Co3PdMn2 in Amm2
functional: HSE06
D(E) averaged from about 0.2 eV below to about 0.2 eV above E_F: 0.370 states/eV per atom
spin polarization around the Fermi energy: -48.10 %
max. atomic spin moment m_s: 3.796 μB

BeZnPb2As4 in I-42m, using the BeZnSn2As4 cell parameters
functional: PBEsol
D(E) averaged from about 0.2 eV below to about 0.2 eV above E_F: 0.080 states/eV per atom

Nb2Se in P4/nmm, (001) biaxial strain, ε_∥ = +2%, ε_⊥ = 0
functional: LDA
D(E) averaged from about 0.2 eV below to about 0.2 eV above E_F: 0.628 states/eV per atom

SrRuO3 in P63mc, at 5 GPa
functional: WC
D(E) averaged from about 0.2 eV below to about 0.2 eV above E_F: 0.666 states/eV per atom

MgNi4Ga3 in R-3m, at a pressure of 4 GPa
functional: PBEsol
D(E) averaged from about 0.2 eV below to about 0.2 eV above E_F: 0.436 states/eV per atom

Y2Pt6B in Fm-3m, using the Sc2Pt6B cell parameters
functional: SCAN
D(E) averaged from about 0.2 eV below to about 0.2 eV above E_F: 0.611 states/eV per atom

antiperovskite Sc3InN, at a pressure of 4.5 GPa
functional: HSEsol
D(E) averaged from about 0.2 eV below to about 0.2 eV above E_F: 0.364 states/eV per atom

Zr2Rh2GaAl in P-6m2
functional: HSE06
D(E) averaged from about 0.2 eV below to about 0.2 eV above E_F: 0.454 states/eV per atom

Mo5Ag3 in Cmm2
functional: r2SCAN+SOC
D(E) averaged from about 0.2 eV below to about 0.2 eV above E_F: 0.670 states/eV per atom

Ni2Al3 in I4/mmm
functional: rev-vdW-DF2
D(E) averaged from about 0.2 eV below to about 0.2 eV above E_F: 0.271 states/eV per atom

PtAuNiGa in P4/nmm
functional: mBEEF
D(E) averaged from about 0.2 eV below to about 0.2 eV above E_F: 0.450 states/eV per atom

Co2Ga2Se5 in P-3m1, at a pressure of 3 GPa
functional: LDA
remark: doubtful
D(E) averaged from about 0.2 eV below to about 0.2 eV above E_F: 0.518 states/eV per atom

Mg3NbAu4 in P4/mmm
functional: r²SCAN
D(E) averaged from about 0.2 eV below to about 0.2 eV above E_F: 0.388 states/eV per atom

HfTaZr in P4/nmm
functional: r²SCAN
D(E) averaged from about 0.2 eV below to about 0.2 eV above E_F: 1.625 states/eV per atom

Ba3Cu2P4 in C2/m
functional: HSE06
remark: doubtful
D(E) averaged from about 0.2 eV below to about 0.2 eV above E_F: 0.305 states/eV per atom

NbRu in Pm-3m, using the VRu cell parameters
functional: PBEsol
D(E) averaged from about 0.2 eV below to about 0.2 eV above E_F: 1.151 states/eV per atom
mean magnitude of the group velocity on the Fermi surface: 4.255 10⁵ m/s
elastic modulus C11: 390.6 GPa
elastic modulus C12: 532.4 GPa
elastic modulus C44: 145.3 GPa

PdAu2In in P3m1
functional: WC
D(E) averaged from about 0.2 eV below to about 0.2 eV above E_F: 0.362 states/eV per atom
mean magnitude of the group velocity on the Fermi surface: 7.483 10⁵ m/s

BaZnSb2 in P4/nmm, +2.4% biaxial strain in the (001) plane
functional: HSE12s
remark: doubtful
D(E) averaged from about 0.2 eV below to about 0.2 eV above E_F: 0.121 states/eV per atom

AgPd5AlGa in I4mm, on the lattice of MgPd5AlGa
functional: r²SCAN
D(E) averaged from about 0.2 eV below to about 0.2 eV above E_F: 0.360 states/eV per atom

Pd5PbSb in P4/mmm
functional: MS2
D(E) averaged from about 0.2 eV below to about 0.2 eV above E_F: 0.415 states/eV per atom

RhPt8 in I4/mmm, +1.5% uniaxial strain along [001]
functional: vdW-DF-cx
D(E) averaged from about 0.2 eV below to about 0.2 eV above E_F: 1.916 states/eV per atom

Pt7Pb in Fm-3m
functional: PBEsol
D(E) averaged from about 0.2 eV below to about 0.2 eV above E_F: 1.143 states/eV per atom
Voigt–Reuss–Hill shear modulus: 51.63 GPa
Young's modulus (Voigt–Reuss–Hill average): 144.6 GPa
elastic modulus C11: 295.0 GPa
elastic modulus C12: 213.9 GPa
elastic modulus C44: 60.69 GPa

MAX-phase Ta2GaC, at a pressure of 16 GPa
functional: PBEsol
D(E) averaged from about 0.2 eV below to about 0.2 eV above E_F: 0.339 states/eV per atom

Zr3S3Se2Te in P3m1, (0001) biaxial strain, ε_∥ = +1.6%, ε_⊥ = 0
functional: r2SCAN+D3(BJ)
D(E) averaged from about 0.2 eV below to about 0.2 eV above E_F: 0.201 states/eV per atom
E(ε) − E(0): 4.804 meV/atom
average in-plane stress (tensile positive): 2.068 GPa

Mo in P6/mmm
functional: LDA
D(E) averaged from about 0.2 eV below to about 0.2 eV above E_F: 1.273 states/eV per atom
mean magnitude of the group velocity on the Fermi surface: 4.375 10⁵ m/s

Pt3TeSe3S2 in Cm, under biaxial strain of -1.5% in the (010) plane
functional: LDA
D(E) averaged from about 0.2 eV below to about 0.2 eV above E_F: 0.211 states/eV per atom

Ti4PdCu in Cmmm
functional: PBEsol
D(E) averaged from about 0.2 eV below to about 0.2 eV above E_F: 0.622 states/eV per atom
ΔE (vs. P4/mmm phase): 2.87 meV/atom

LuCo2In in Pmma
functional: r²SCAN
D(E) averaged from about 0.2 eV below to about 0.2 eV above E_F: 0.644 states/eV per atom
spin polarization around the Fermi energy: -38.30 %
max. atomic spin moment m_s: 1.823 μB

LaNiRhSn2 in P4/nmm, under biaxial strain of -4.5% in the (001) plane
functional: MS1
remark: doubtful
D(E) averaged from about 0.2 eV below to about 0.2 eV above E_F: 0.503 states/eV per atom

PdNiGe2 in P4mm, using the PdNiSi2 cell parameters
functional: HSE06
D(E) averaged from about 0.2 eV below to about 0.2 eV above E_F: 0.199 states/eV per atom
mean magnitude of the group velocity on the Fermi surface: 9.524 10⁵ m/s

Mo2WGe2 in P4/mbm
functional: HSEsol
D(E) averaged from about 0.2 eV below to about 0.2 eV above E_F: 0.508 states/eV per atom

Y3Pd3Zn2Cd in Amm2
functional: PBEsol
D(E) averaged from about 0.2 eV below to about 0.2 eV above E_F: 0.692 states/eV per atom